Computed values

At the DFT-HSE06 level, LiVO2(OH)2 (P1, no. 1) shows a calculated band gap of 5.13 eV.

At the DFT-HSE06 level, BAsO3 (R3c, no. 161) shows a calculated band gap of 5.62 eV.

According to r2SCAN+rVV10, W3Te2Se4 (P3m1, no. 156) has a calculated band gap of 0.34 eV.

According to DFT-r2SCAN, Zr3O (P63cm, no. 185) (spin-restricted) has a calculated band gap of 0.00 eV.